Calculated properties

We ran PBEsol ΔSCF on r2SCAN+rVV10 geometries on a C atom (in C9H15Pt; bonded to 2 H and C, and to Pt of the surface) of the adsorbed product of the step Pt(MeCp)Me3 → C9H15Pt* + H* (Pt(MeCp)Me3 dissociates at a C-H bond of the ring's methyl) on pristine Pt(111) (surface coverage 0.94 nm⁻²) (remark: not checked against measurements; the program warned about the relaxation's electronic state; the product may have lower forms) and found that its core-level C 1s binding-energy shift (relative to C bonded to H, 2 C and Pt in gaseous Pt(MeCp)Me3, C-C 1.43 Å, C-Pt 2.33 Å, after adding the adsorbate-free surface's work function) is -0.36 eV.
When a C atom (bonded to 3 H and C) of intact adsorbed EtSH on F/a-HfO₂ at 6.7 F atoms nm⁻² (surface coverage 0.84 nm⁻²) is calculated with HSE06 ΔSCF on r2SCAN+rVV10 geometries (remark: not checked against measurements; one small patch, and a learned potential made the glass; the surface is metastable, as it has a lower form), the ΔE_B(C 1s) relative to C bonded to 3 H and C in C2H5SH(g) is -0.27 eV.